Calculated properties

Formula	System	Method	Remark	Result
amorphous In-Ga-Zn oxide (In:Ga:Zn = 2:1:3)	Ga atom (with a share of the trapped electrons; neighbours O at 1.87, 1.88 and 1.91 Å; nearest metal In at 2.58 Å; 2.49 Å from the defect) at interstitial H (charge -1; as a hydroxyl; nearest metals Zn at 2.4 Å, Ga at 2.5 Å, Ga at 2.5 Å, Ga at 2.6 Å and Zn at 3.3 Å)	LAK on r2SCAN geometries	such values missed their lab check; a learned potential made the glass; metals trap two of the electrons, and in HSE06 such forms are almost never as stable as charge +1; includes a lasting rearrangement of the glass; the sign means little, as η is near 1	⁷¹Ga NMR quadrupolar coupling parameter C_Q -16.4 MHz; EFG asymmetry parameter η 0.85
gallium zinc oxide (amorphous, 5 Ga per 1 Zn)	Ga atom (bonded to 4 O; 2.77 Å from the defect) at interstitial H (charge -1; as H on metal; nearest metals Ga at 1.7 Å, Ga at 1.8 Å, Ga at 2.8 Å, Ga at 3.0 Å and Ga at 3.6 Å)	LAK on r2SCAN geometries	such values missed their lab check; a learned potential made the glass; usually not the lowest form at this charge; includes a lasting rearrangement of the glass	⁷¹Ga NMR quadrupolar coupling parameter C_Q 22.2 MHz
indium gallium oxide (amorphous, 1 In per 5 Ga)	Ga atom (bonded to 4 O; to 5 O without the defect; 2.20 Å from the defect) at an O vacancy holding one H (charge -1; as H on metal; the missing O was bonded to 3 Ga; nearest metals Ga at 2.0 Å, Ga at 2.2 Å, Ga at 2.2 Å, Ga at 3.4 Å and In at 3.5 Å)	HSE06 on r2SCAN geometries	such values missed their lab check; a learned potential made the glass; it may ionize in a larger cell; metals trap two of the electrons, and in HSE06 such forms are almost never as stable as charge +1; the sign means little, as η is near 1	⁷¹Ga NMR quadrupolar coupling parameter C_Q 22.7 MHz
amorphous multicomponent oxide with In, Ga and Zn cations in a mole ratio of 1:4:1	Ga atom (bonded to 4 O; to 5 O without the defect; 2.77 Å from the defect) at interstitial H (charge -1; as H on metal; nearest metals Ga at 1.6 Å, Zn at 2.4 Å, Ga at 2.8 Å, Zn at 2.9 Å and Ga at 3.0 Å)	DFT-r2SCAN	such values missed their lab check; a learned potential made the glass; usually not the lowest form at this charge	⁷¹Ga NMR quadrupolar coupling parameter C_Q -18.1 MHz; EFG asymmetry parameter η 0.88
amorphous multicomponent oxide with In, Ga and Zn cations in a mole ratio of 2:3:1	Ga atom (bonded to 4 O; 2.70 Å from the defect) at interstitial H (charge -1; as a hydroxyl; nearest metals Zn at 2.4 Å, In at 2.5 Å, In at 2.5 Å, Ga at 2.7 Å and Ga at 2.7 Å)	LAK on r2SCAN geometries	such values missed their lab check; a learned potential made the glass; metals trap two of the electrons, and in HSE06 such forms are almost never as stable as charge +1	⁷¹Ga NMR quadrupolar coupling parameter C_Q 11.6 MHz
amorphous multicomponent oxide with In, Ga and Zn cations in a mole ratio of 5:1:3	Ga atom (bonded to 4 O; 3.70 Å from the defect) at an O vacancy with one H 2.4 Å away (charge -1; as H on metal; the missing O was bonded to 2 In, 1 Ga and 1 Zn; the metals nearest to the vacant site are In at 1.5 Å, In at 1.8 Å, Zn at 2.6 Å, Ga at 2.9 Å and Zn at 3.7 Å)	HSE06 on r2SCAN geometries	such values missed their lab check; a learned potential made the glass; it may ionize in a larger cell; metals trap two of the electrons, and in HSE06 such forms are almost never as stable as charge +1	⁷¹Ga NMR quadrupolar coupling parameter C_Q -8.8 MHz
amorphous multicomponent oxide with In, Ga and Zn cations in a mole ratio of 3:2:1	Ga atom (bonded to 4 O at 1.84 to 1.89 Å), defect-free, quenched sample 6	DFT-r2SCAN	such values missed their lab check; a learned potential made the glass	⁷¹Ga NMR quadrupolar coupling parameter C_Q -8.2 MHz; EFG asymmetry parameter η 0.82
amorphous Ga-Zn oxide (Ga:Zn = 1:1)	Ga atom (bonded to 5 O at 1.88 to 2.18 Å), defect-free, quenched sample 3	HSE06 on r2SCAN geometries	such values missed their lab check; a learned potential made the glass	⁷¹Ga NMR quadrupolar coupling parameter C_Q 31.8 MHz
amorphous Ga-Zn oxide (Ga:Zn = 2:1)	Ga atom (bonded to 4 O at 1.81 to 1.87 Å) (the highest in coupling of 4 such), defect-free, quenched sample 6	HSE06 on r2SCAN geometries	such values missed their lab check; a learned potential made the glass	⁷¹Ga NMR quadrupolar coupling parameter C_Q -13.8 MHz
low-density non-crystalline InGaZnO4 (mass density 5.24 g/cm³)	Ga atom (bonded to 4 O; 2.87 Å from the defect) at interstitial H (charge +1; as a hydroxyl; nearest metals Ga at 2.4 Å, In at 2.6 Å, Zn at 2.7 Å, Ga at 2.9 Å and Zn at 3.4 Å)	DFT-r2SCAN	such values missed their lab check; a learned potential made the glass	⁷¹Ga NMR quadrupolar coupling parameter C_Q -18.5 MHz; EFG asymmetry parameter η 0.44
Ga2O3 in the amorphous state	Ga atom (bonded to 4 O; 3.64 Å from the defect) at interstitial H (charge -1; as H on metal; nearest metals Ga at 1.6 Å, Ga at 1.8 Å, Ga at 2.8 Å, Ga at 2.8 Å and Ga at 3.0 Å)	DFT-r2SCAN	such values missed their lab check; a learned potential made the glass; usually not the lowest form at this charge; includes a lasting rearrangement of the glass	⁷¹Ga NMR quadrupolar coupling parameter C_Q 19.2 MHz; EFG asymmetry parameter η 0.75
amorphous In-Ga oxide (In:Ga = 2:1)	Ga atom (bonded to 5 O; 2.81 Å from the defect) at an O vacancy holding two H (charge 0; as two H on metals; the missing O was bonded to 2 In and 2 Ga; nearest metals In at 1.9 Å, Ga at 2.1 Å, In at 2.1 Å, Ga at 2.9 Å and Ga at 3.4 Å)	DFT-r2SCAN	such values missed their lab check; a learned potential made the glass; includes a lasting rearrangement of the glass	⁷¹Ga NMR quadrupolar coupling parameter C_Q -20.7 MHz; EFG asymmetry parameter η 0.40
amorphous multicomponent oxide with In, Ga and Zn cations in a mole ratio of 1:2:1	Ga atom (bonded to 5 O; 3.64 Å from the defect) at an O vacancy (charge 0; the missing O was bonded to 1 In and 2 Ga; nearest metals Ga at 1.6 Å, In at 1.9 Å, Ga at 2.4 Å, Zn at 2.8 Å and In at 3.6 Å)	DFT-r2SCAN	such values missed their lab check; a learned potential made the glass; the sign means little, as η is near 1	⁷¹Ga NMR quadrupolar coupling parameter C_Q 9.6 MHz; EFG asymmetry parameter η 0.97
amorphous multicomponent oxide with In, Ga and Zn cations in a mole ratio of 1:3:2	Ga atom (bonded to 4 O; 3.86 Å from the defect) at interstitial H (charge -1; as H on metal; nearest metals Zn at 1.7 Å, Zn at 1.7 Å, Ga at 2.6 Å, Ga at 3.0 Å and Zn at 3.6 Å)	DFT-r2SCAN	such values missed their lab check; a learned potential made the glass; usually not the lowest form at this charge	⁷¹Ga NMR quadrupolar coupling parameter C_Q -20.7 MHz; EFG asymmetry parameter η 0.65
indium gallium oxide (amorphous, 1 In per 2 Ga)	Ga atom (bonded to 5 O at 1.89 to 2.13 Å), defect-free, quenched sample 5	DFT-r2SCAN	such values missed their lab check; a learned potential made the glass	⁷¹Ga NMR quadrupolar coupling parameter C_Q -13.8 MHz; EFG asymmetry parameter η 0.75
amorphous multicomponent oxide with In, Ga and Zn cations in a mole ratio of 2:1:2	Ga atom (neighbours O at 1.81, 1.82 and 1.93 Å; H at 1.60 Å; nearest metal Ga at 3.05 Å; 1.6 Å from the defect) at an O vacancy holding one H (charge +1; as H on metal; the missing O was bonded to 1 In, 1 Ga and 1 Zn; nearest metals Ga at 1.7 Å, In at 2.3 Å, Zn at 2.4 Å, In at 3.3 Å and Zn at 3.3 Å)	HSE06 on r2SCAN geometries	such values missed their lab check; a learned potential made the glass	⁷¹Ga NMR quadrupolar coupling parameter C_Q 24.5 MHz; EFG asymmetry parameter η 0.48
gallium zinc oxide (amorphous, 1 Ga per 2 Zn)	Ga atom (bonded to 4 O at 1.82 to 1.85 Å), defect-free, quenched sample 4	HSE06 on r2SCAN geometries	such values missed their lab check; a learned potential made the glass	⁷¹Ga NMR quadrupolar coupling parameter C_Q 7.8 MHz
amorphous In-Ga-Zn oxide (In:Ga:Zn = 4:2:3)	Ga atom (with a share of the trapped electrons; neighbours O at 1.89, 1.93 and 1.94 Å; nearest metal Zn at 2.68 Å; 1.66 Å from the defect) at an O vacancy holding one H (charge -1; as H on metal; the missing O was bonded to 1 In, 1 Ga and 2 Zn; nearest metals Ga at 1.7 Å, Zn at 1.9 Å, Zn at 1.9 Å, In at 2.6 Å and Ga at 3.2 Å)	LAK on r2SCAN geometries	such values missed their lab check; a learned potential made the glass; metals trap two of the electrons, and in HSE06 such forms are almost never as stable as charge +1	⁷¹Ga NMR quadrupolar coupling parameter C_Q -17.8 MHz; EFG asymmetry parameter η 0.56
amorphous multicomponent oxide with In, Ga and Zn cations in a mole ratio of 10:1:1	Ga atom (bonded to 4 O; 3.18 Å from the defect) at interstitial H (charge -1; as H on metal; nearest metals In at 1.8 Å, In at 2.8 Å, Zn at 2.9 Å, Ga at 3.2 Å and In at 3.2 Å)	HSE06 on r2SCAN geometries	such values missed their lab check; a learned potential made the glass; usually not the lowest form at this charge; includes a lasting rearrangement of the glass	⁷¹Ga NMR quadrupolar coupling parameter C_Q -10.6 MHz
gallium zinc oxide (amorphous, 1 Ga per 5 Zn)	Ga atom (bonded to 4 O; 3.31 Å from the defect) at interstitial H (charge -1; as H on metal; nearest metals Zn at 1.6 Å, Zn at 1.8 Å, Zn at 3.1 Å, Zn at 3.2 Å and Ga at 3.3 Å)	LAK on r2SCAN geometries	such values missed their lab check; a learned potential made the glass; usually not the lowest form at this charge; the sign means little, as η is near 1	⁷¹Ga NMR quadrupolar coupling parameter C_Q 18.8 MHz